r²SCAN gives Be2SnSiN4 in Pc a calculated minimum direct energy gap of 3.44 eV.
HSE gives PtHf7V8W4O48 in P1 a calculated minimum direct energy gap of 3.77 eV.
r2SCAN+rVV10 gives Mg$_{2}$In$_{4}$SeS$_{7}$ in P$\bar{1}$ a calculated minimum direct energy gap of 1.39 eV.
HSE gives TlYTe2 in R-3m a calculated minimum direct energy gap of 1.92 eV and a calculated energy gap including spin-orbit interaction of 0.90 eV.
HSE gives sodium lithium aluminum hydride (Na$_{2}$LiAlH$_{6}$) in P2$_{1}$/c a calculated minimum direct energy gap of 4.00 eV.
HSE gives BaZn3Se4 in P3121 a calculated minimum direct energy gap of 2.35 eV and a calculated energy gap including spin-orbit interaction of 2.23 eV.
HSE predicts that Gd$_{4}$Lu$_{2}$Al$_{9}$SiO$_{23}$N in C2 has a calculated minimum direct energy gap of 4.44 eV and a calculated energy gap including spin-orbit interaction of 4.43 eV.
HSE gives copper zinc selenide (Cu$_{2}$Zn$_{7}$Se$_{8}$) in Imm2 a calculated minimum direct energy gap of 1.50 eV.
HSE predicts that calcium gallium phosphide (Ca$_{3}$Ga$_{2}$P$_{4}$) in C2/c has a calculated minimum direct energy gap of 1.78 eV and a calculated energy gap including spin-orbit interaction of 1.68 eV.
HSE gives mercury cadmium oxide (HgCd$_{2}$O$_{3}$) in R$\bar{3}$m a calculated minimum direct energy gap of 1.48 eV.
HSE predicts that lithium indium telluride (LiInTe$_{2}$) in P$\bar{4}$m2 has a calculated minimum direct energy gap of 1.69 eV. Measurements on LiInTe2 (chalcopyrite, I-42d) find a band gap of 1.46 eV.
r2SCAN+rVV10 predicts that Cu2HgSnTe4 in Pnma has a calculated minimum direct energy gap of 0.10 eV.
GGA-PBEsol predicts that yttrium magnesium fluoride (YMgF$_{5}$) in C2/c has a calculated minimum direct energy gap of 7.25 eV.
HSE gives Ag$_{7}$PSe$_{6}$ in P2$_{1}$3 a calculated minimum direct energy gap of 1.36 eV and a calculated energy gap including spin-orbit interaction of 1.30 eV.
r²SCAN gives BaZnSe2 in I-42d a calculated minimum direct energy gap of 2.07 eV.
HSE gives Cd4ZnS5 in R3m a calculated minimum direct energy gap of 2.20 eV and a calculated energy gap including spin-orbit interaction of 2.18 eV.